{"formula": "BiZrO4", "sg": "P-1", "xc": "strained cells' stresses (r²SCAN)", "AMSET input longitudinal modulus [GPa]": 173}
{"formula": "Mg3SeS2", "sg": "Cc, monoclinic", "xc": "strained cells' stresses (r²SCAN)", "AMSET input longitudinal modulus [GPa]": 83}
{"formula": "Zn2Si2SbAs3", "sg": "C2, monoclinic", "case": "temperature: 600, bands: hse06, carriers: holes, doping: 19", "xc": "strained cells' stresses (r²SCAN)", "AMSET input longitudinal modulus [GPa]": 129}
{"formula": "GeSi2Te6", "sg": "C2/c, monoclinic", "xc": "strained cells' stresses (r²SCAN+rVV10)", "AMSET input longitudinal modulus [GPa]": 38}
{"formula": "Ge3P4", "sg": "P-43m, cubic", "xc": "strained cells' stresses (r²SCAN)", "AMSET input longitudinal modulus [GPa]": 129}
{"formula": "Cd2Si2BiAs3", "sg": "C2, monoclinic", "xc": "strained cells' stresses (r²SCAN)", "AMSET input longitudinal modulus [GPa]": 97}
{"formula": "ZnCu2GeTeS3", "sg": "Cm, monoclinic", "case": "temperature: 900, carriers: electrons, doping: 19", "xc": "strained cells' stresses (r²SCAN+rVV10)", "AMSET input longitudinal modulus [GPa]": 120}
{"formula": "PbLi2SiS4", "sg": "I-42m, tetragonal", "xc": "strained cells' stresses (r²SCAN)", "AMSET input longitudinal modulus [GPa]": 75}
{"formula": "AuMgCuSiTe4", "sg": "I-4, tetragonal", "xc": "strained cells' stresses (r²SCAN+rVV10)", "AMSET input longitudinal modulus [GPa]": 79}
{"formula": "clinopyroxene MgCaGe2O6", "xc": "strained cells' stresses (r²SCAN)", "AMSET input longitudinal modulus [GPa]": 184}
{"formula": "MgTeO4", "sg": "P2/c", "case": "temperature: 900, bands: hse06, carriers: holes, doping: 19", "xc": "strained cells' stresses (r²SCAN+rVV10)", "AMSET input longitudinal modulus [GPa]": 263}
{"formula": "AgSbTeO6", "sg": "P-31c, trigonal", "xc": "strained cells' stresses (r²SCAN)", "AMSET input longitudinal modulus [GPa]": 122}
{"formula": "1T-SnSe2", "sg": "P-3m1, trigonal", "case": "temperature: 900, bands: hse06, carriers: holes, doping: 19", "xc": "strained cells' stresses (r²SCAN+rVV10)", "AMSET input longitudinal modulus [GPa]": 59}
{"formula": "Zn4CdSe5", "sg": "I-4m2, tetragonal", "xc": "strained cells' stresses (r²SCAN+rVV10)", "AMSET input longitudinal modulus [GPa]": 99}
{"formula": "InSc3S6", "sg": "R3, rhombohedral", "xc": "strained cells' stresses (r²SCAN)", "AMSET input longitudinal modulus [GPa]": 133}
{"formula": "Ruddlesden-Popper PbBa2O4", "sg": "I4/mmm, tetragonal", "xc": "strained cells' stresses (r²SCAN)", "AMSET input longitudinal modulus [GPa]": 161}
{"formula": "MgCdSn2P4", "sg": "I-4", "case": "temperature: 600, bands: hse06, carriers: electrons, doping: 19", "xc": "strained cells' stresses (r²SCAN+rVV10)", "AMSET input longitudinal modulus [GPa]": 106}
{"formula": "GaZnAgS3", "sg": "Cc, monoclinic", "case": "temperature: 300, bands: hse06, carriers: holes, doping: 19", "xc": "strained cells' stresses (r²SCAN)", "AMSET input longitudinal modulus [GPa]": 105}
{"formula": "AlInSb2", "sg": "I-42d, tetragonal", "case": "temperature: 900, bands: hse06, carriers: holes, doping: 19", "xc": "strained cells' stresses (r²SCAN+rVV10)", "AMSET input longitudinal modulus [GPa]": 88}
{"formula": "Bi3Al4As", "sg": "P-43m, cubic", "case": "temperature: 900, bands: hse06, carriers: electrons, doping: 19", "xc": "strained cells' stresses (r²SCAN+rVV10)", "AMSET input longitudinal modulus [GPa]": 91}
{"formula": "Zn3Rb2SiAs4", "sg": "C222, orthorhombic", "xc": "strained cells' stresses (r²SCAN+rVV10)", "AMSET input longitudinal modulus [GPa]": 63}
{"formula": "Mg4ZnSe5", "sg": "Cmc21", "case": "temperature: 900, bands: hse06, carriers: holes, doping: 19", "xc": "strained cells' stresses (r²SCAN+rVV10)", "AMSET input longitudinal modulus [GPa]": 78}
{"formula": "SnCa3Se4", "sg": "R-3m, rhombohedral", "case": "temperature: 600, bands: hse06, carriers: electrons, doping: 19", "xc": "strained cells' stresses (r²SCAN)", "AMSET input longitudinal modulus [GPa]": 97}
{"formula": "Zn3Se2S", "sg": "Cc, monoclinic", "xc": "strained cells' stresses (r²SCAN)", "AMSET input longitudinal modulus [GPa]": 112}